Simulation summary

ordered Cd0.2Mg0.4Zn0.4O [C2]
functional: LDA
remark: doubtful: it includes the strain energy of another functional's geometry
excess enthalpy over a mechanical mixture of I-4 CdZn4O5 and I-4 CdMg4O5: -5.225 meV per atom

ordered Cd0.2Mg0.2Zn0.6O [P1]
functional: Hartree-Fock
remark: doubtful: it includes the strain energy of another functional's geometry
excess enthalpy over a mechanical mixture of I-4 CdZn4O5 and I-4 CdMg4O5: -2.821 meV per atom